DFT results

Compound, Space group, Method, Remark, Mixing energy relative to OsHBr6 and OsHCl6 in the C2/m structure [meV per atom]
OsHBr2Cl4, #12, mBEEF, doubtful: it includes the strain energy of another functional's geometry, 2.945